With ωB97X-D3(BJ), we obtain for the transition state of the gas-phase ligand exchange Nb(N(CH3)2)5 + Al(CH3)3 → Nb(N(CH3)2)4(CH3) + Al(N(CH3)2)(CH3)2 (singlet PES) a Nb-N distance (breaking bond) of 2.34 Å, a Nb-N Mayer bond order (breaking bond) of 0.38, an Al-C distance (breaking bond) of 2.31 Å, an Al-C Mayer bond order (breaking bond) of 0.44, a forming Nb–C bond length of 2.38 Å and a Mayer's bond order for the nascent niobium-carbon bond of 0.78.